We ran r2SCAN meta-GGA on ThHfO4(121) (#15) and found that its surface energy σ is 1.3 J/m².
When the (130) surface of Hg2GeTe2Se2 (C2) is calculated with r2SCAN+rVV10, the surface energy σ is 0.4 J/m².
We ran r2SCAN+U+rVV10 on the (101) surface of Cu(NO3)2 (P41212) and found that its surface energy σ is 0.4 J/m².
We ran r2SCAN+rVV10 on CdBe3Se4(100) (#33) and found that its surface energy σ is 0.6 J/m².
We ran r2SCAN+U+rVV10 on the (001) face of Cu18O17(O2) (#1) and found that its surface energy σ is 0.8 J/m².
When the (001) face of BaBr2F8 (barium tetrafluoridobromate(III)) (#82) is calculated with r2SCAN meta-GGA, the surface energy σ is 0.3 J/m².
We ran r2SCAN meta-GGA on the (10-14) surface of Ca4Nb2O9 (P-3c1) and found that its surface energy σ is 1.0 J/m².
When Lu2CdSe4(110) (#62) is calculated with r2SCAN+rVV10, the surface energy σ is 0.8 J/m².